Q: What does PET-OMat-S+D3(BJ) (machine-learned potential) give for Hf2N2O [C2/m] (+2% biaxial strain in the (001) plane)?
A: The strain-induced change in total energy is 11.31 meV atom⁻¹ and the direction-averaged in-plane stress σip (positive for tension) is 7.513 GPa.

Q: What does HSE06+BSE give for ZnHfO₃ [R3̄]?
A: The n(589 nm) with excitonic effects is 2.159.

Q: What does BEEF-vdW give for Fe2Pt7 [P-31m] (+1% uniaxial strain along [0001])?
A: The magnetic moment is 0.97 μB/atom.

Task: estimate the r2SCAN result for Ta7W [C2/m] (+4.5% shear strain between [010] and [001]).
Answer: density of states within about 0.2 eV of the Fermi energy 1.083 states/eV per atom, strain-induced change in total energy 7.762 meV atom⁻¹ and shear stress component 3.017 GPa